DFT results

Formula; Space group; System; Functional; Remark; Result
LaPdAl11; P-1; neutral V_Al (next to 9 Al, 2 La and 1 Pd), supercell size: 26 atoms, reference: pure elements; HSE06 hybrid DFT; doubtful: it includes the strain energy of another functional's geometry; E_form 0.5 eV
Y8GeAs3Te4; R-3m; S_Te (site 1 of 2), sublattice concentration 1/8; r2SCAN meta-GGA; -; substitutional energy -0.8 eV
ordered Hf0.5Zr0.5Se1.5Te0.5; C2/m; isolated sheet, 2-layer slab; HISS; -; calculated minimum direct band gap 0.807 eV
AuSnSb2; Cmmm; (100) surface, 11.8 Å slab; DFT-LDA; doubtful: it includes the strain energy of another functional's geometry; surface energy 0.5 J/m²
LaPb; I41/amd; (001) surface, 16.6 Å slab; r2SCAN+SOC; -; workfunction 2.9 eV
Ca2NbNi3As4; C222; P_As (site 3 of 3), sublattice concentration 1/12; r2SCAN meta-GGA; -; "lattice constant a 5.821 Å; b 5.835 Å; c 10.06 Å; ⟨d⟩ from the doped site to its 5 NNs 2.414 Å; relative change in volume per atom -0.878 %"
Pt5Se9Te; P3m1; neutral Se-on-Pt antisite (site 3 of 5), 60-atom cell; r2SCAN+D3(BJ); -; average DOS within approximately ±0.4 eV of the Fermi level 0.234 states/eV per atom
Sc3Ru2Pt; P4/mmm; -; DFT (PBEsol); -; atomic volume 16 Å³/atom